{"compound": "missing Se atom near the interface between an amorphous Al2O3 overlayer and monolayer WSe2", "system": "depth 1.6 Å in the WSe2 monolayer from interface 1, 3 W neighbours", "method": "HSE06+D3(BJ)", "remark": "one site in one model; includes a wider rearrangement of the stack; this method missed its lab check", "0/-1 transition energy above the valence-band top of single-layer WSe2 [eV]": 1.23, "depth of the (0/-1) trap level below the conduction band edge of monolayer WSe2 [eV]": 0.52, "ε(0/-1) − E_VBM, a-Al2O3 [eV]": 3.66, "trap depth below the conduction band of amorphous Al2O3, 0/-1 transition [eV]": 1.78}
{"compound": "Se vacancy with added NH near the interface of amorphous HfO2 on monolayer WSe2", "system": "defect depth 1.6 Å from interface 1, host monolayer WSe2", "method": "HSE06+D3(BJ)", "remark": "one site in one model; a metastable level; the passivant doesn't stay bonded at the defect; this method missed its lab check", "-1/-2 transition energy above the valence-band top of single-layer WSe2 [eV]": 1.50}